DFT results

r²SCAN+rVV10 gives delafossite silver cobaltite (11-20) in R-3m (treated as non-magnetic) a surface energy of 1.95 J/m2. r²SCAN gives monoclinic Cu2SiS3 in Cc a magnetic moment of 0.00 μB/atom. r²SCAN gives Y<sub>2</sub>CdSe<sub>4</sub> in P2/c a magnetic moment of 0.00 μB/atom. In the lab, UB2 (P6/mmm) shows a formation enthalpy of -0.568 eV/atom (298 K). GGA-PBE predicts that uranium diboride in P6/mmm has a formation energy of -0.59 eV/atom. r²SCAN+rVV10 gives Be3BN3 in P63 a density of 2.69 g/cm³, an energy above competing phases of 205 meV/atom and a cohesive energy of 5.72 eV/atom. r²SCAN+rVV10 predicts that PdTl in Pm-3m has a magnetic moment of 0.00 μB/atom. r²SCAN gives Tb<sub>2</sub>Pd<sub>2</sub>Pb in P4/mbm (remark: 4f moments left out) a magnetic moment of 0.00 μB/atom. r²SCAN predicts that MgPd<sub>3</sub>B in Pm-3m has a magnetic moment of 0.00 μB/atom.